DFT results

formula; space group; functional; net spin moment [Bohr magnetons per atom]
KPd2As2; C2/m; r2SCAN+rVV10; 0.00
LaBi₂O₄I; P4/mmm, No. 123; r2SCAN+rVV10; 0.00
ordered CuGa₀.₅Al₀.₅Te₂; I4̄2m, No. 121; HSE; 0.00
lanthanum oxyiodide (LaOI); R3̄m, No. 166; r2SCAN+D4; 0.00
phosphorus oxynitride (PON); Cc, No. 9; r²SCAN; 0.00
SrCu₂GeS₄; I222, No. 23; r²SCAN; 0.00
Hf2NCl2; P-3m1; GGA-PBEsol; 0.00
antimony oxybromide (SbOBr); Cmcm, No. 63; r2SCAN+D4; 0.00
CaW2O6; P4/mmm; r²SCAN; 0.00
Nb₃B₂N; Cmmm, No. 65; r²SCAN; 0.00
ordered Ba₀.₅Sr₀.₅O; R3̄m, No. 166; HSE; 0.00
Ba₂LaAlO₅; Fmmm, No. 69; r²SCAN; 0.00
ZnAl2GeO6; R3; r²SCAN; 0.00
TcBe₂; P6₃/mmc, No. 194; r²SCAN; 0.00
thorium diselenide (ThSe₂); P6̄2m, No. 189; rev-vdW-DF2; 0.00
Mg₅Ga₃; P6₃/mcm, No. 193; r²SCAN; 0.00